Simulation summary

Q: What does WC give for the Zn₂STe(112̄0) surface in R3m (6.1 Å thin film)?
A: The electron affinity is 3.69 eV.

Task: estimate the HSE06 result for a neutral vacant Hf site (14-fold site) in Zn₃CuHf₄ in P4/mmm (relative to the pure elements, supercell of 32 atoms) (remark: doubtful: it includes the strain energy of another functional's geometry).
Answer: defect formation energy 1.87 eV

Q: What does r2SCAN give for Ti substituting for V (site 6 of 6) in MgV2O4 in P3m1 (1 in 12)?
A: The lattice constant a is 5.942 Å, the lattice constant c is 14.58 Å, the mean distance from the doped site to its 4 nearest neighbours is 1.854 Å and the change in volume per atom is 0.456 %.

Task: estimate the EV93 result for the (010) surface of MgSbSe2I in C2/m (4.0 Å film).
Answer: ionization energy 5.70 eV